DFT results

With r2SCAN+rVV10, we obtain for a RbSbBrF3(100) slab in P-1 a surface energy of 0.29 J/m².

With DFT (r2SCAN), we obtain for LuLiTeS in R3m a density of 6.06 g/cm³, an energy above competing phases of 53 meV/atom and a cohesive energy of 4.51 eV/atom.

Calculations on SnMg2SiP4 in I-4 with DFT (r2SCAN) yield an electronic permittivity by r2SCAN of 7.97.

Calculations on In4HgP4S in R3m with Boltzmann equation in r2SCAN yield a share of the lattice thermal conductivity that is tunnelling between modes at 300 K by the Boltzmann equation in r2SCAN of 1.41 %, a ratio of the best direction's lattice thermal conductivity to the worst's at 300 K by the Boltzmann equation in r2SCAN of 3.89, a lattice thermal conductivity in its worst direction at 300 K by the Boltzmann equation in r2SCAN of 1.54 W/(m K), a mean width of the phonons, as a share of their frequency, at 300 K by the Boltzmann equation in r2SCAN of 1.88 %, a mean lattice thermal conductivity at 300 K by the Boltzmann equation in r2SCAN of 4.50 W/(m K) and a mean lattice thermal conductivity in r2SCAN at 300 K in grains of 20 nm of 1.96 W/(m K).